{"formula": "hydroxylated α-Al2O3(0001) (15.3 bridging OH/nm²)", "case": "band of the bend of OH bonded to two Al (mixed with the Al-O stretch of OH bonded to two Al; the 3rd highest in wavenumber of 4 such; 2 modes per cell) at the reacting site after the step O-H* + Hf(MeCp)2Me(OMe) → O-Hf(MeCp)2(OMe)* + CH4, cell area 1.4 nm²", "xc": "PBEsol", "remark": "not checked against measurements; the product may have lower forms; less sure, as it couples to atoms that were held", "out-of-plane IR intensity per cell [km/mol]": 53}
{"formula": "the reaction Al(iPr-amd)(C2H5)2* → Al(C2H5)2* + iPr-amd* on Al-terminated Ni2Al3(10-11)", "case": "iPr-amd: N,N'-diisopropylacetamidinate", "xc": "harmonic transition-state theory on RPBE//rev-vdW-DF2", "remark": "no saddle was found on the path; the reactant is unbound in this method, so this means little", "log10 of the forward rate constant in s⁻¹ at 200 °C": 10.5, "log10 of the forward rate constant in s⁻¹ at 300 °C": 11.3, "log10 of the forward rate constant in s⁻¹ at 400 °C": 12.0}
{"formula": "F-covered Au(100) at a coverage of 0.7 F atoms/nm², starting from the clean surface", "case": "removal of one surface atom as AuF(g), 1.34 nm² surface cell", "xc": "r2SCAN+rVV10", "remark": "not checked against measurements; an upper bound", "ΔE_rem (minimum over sites found, any ligands supplied by the surface) [eV]": 4.18}
{"formula": "gaseous AsH2(CF3)", "case": "name: (trifluoromethyl)arsine", "xc": "G0W0@ωB97X-D3(BJ)//ωB97X-D3(BJ)", "binding energy of occupied level 1 counted down from the HOMO, degenerate levels counted once [eV]": 11.0, "binding energy of occupied level 2 counted down from the HOMO, degenerate levels counted once [eV]": 12.8, "binding energy of occupied level 3 counted down from the HOMO, degenerate levels counted once [eV]": 13.7, "binding energy of occupied level 4 counted down from the HOMO, degenerate levels counted once [eV]": 15.2, "binding energy of occupied level 5 counted down from the HOMO, degenerate levels counted once [eV]": 15.9, "binding energy of occupied level 6 counted down from the HOMO, degenerate levels counted once [eV]": 16.9}